formula & case & method & remark & result \\
\hline
amorphous mixed oxide of indium, gallium and zinc in the atomic proportions 1:1:2 & In atom (bonded to 6 O; 3.73 Å from the defect) at an O vacancy holding one H (charge +1; as H on metal; the missing O was bonded to 1 In, 1 Ga and 2 Zn; nearest metals Zn at 1.9 Å, Zn at 1.9 Å, In at 2.3 Å, Ga at 2.9 Å and Ga at 3.6 Å) & LAK on r2SCAN geometries & such values missed their lab check, which had only other elements; a learned potential made the glass & nuclear quadrupole interaction constant C_Q(¹¹⁵In) -250 MHz \\
dried a-SiO$_2$ with strained, exposed Si atoms and 1.4 free OH groups per nm² & surface Si atom (bonded to 4 O, and to N of the adsorbate; 1.5 Å below the adsorbate-free surface's top heavy atom) beside intact adsorbed aniline, areal coverage of 0.69 per square nanometer & HSE06 ΔSCF on r2SCAN+rVV10 geometries & its lab check passed, but had no case like this; one small patch, and a learned potential made the glass; the surface is metastable, as it has a lower form & Si 2p3/2 core-level binding energy (CLBE, from the surface's pre-adsorption vacuum level, aligned to one measured peak) 109.32 eV; Si 2p3/2 core-level shift with respect to the substrate line 0.47 eV \\